| formula | system | functional | remark | transition level above valence band of 4H-SiC (-2/-3) [eV] | transition level below conduction band of 4H-SiC (-2/-3) [eV] | transition level above valence band of amorphous SiO2 (-2/-3) [eV] | transition level below conduction band of amorphous SiO2 (-2/-3) [eV] | transition level above valence band of 4H-SiC (-3/-4) [eV] | transition level below conduction band of 4H-SiC (-3/-4) [eV] |
|---|---|---|---|---|---|---|---|---|---|
| near-interface V_Si at SiO2/4H-SiC(1-100) | 1.0 Å deep in the 4H-SiC at interface 1, bonded to 3 C atoms and 1 O atoms | HSE06 | one site in one model; one charge is only metastable; includes a wider rearrangement of the stack; its rebonding leaves an atom further out short of a bond; not converged with the cell's size; this method missed its lab check | 3.77 | -0.64 | 5.92 | 1.55 | 3.48 | -0.35 |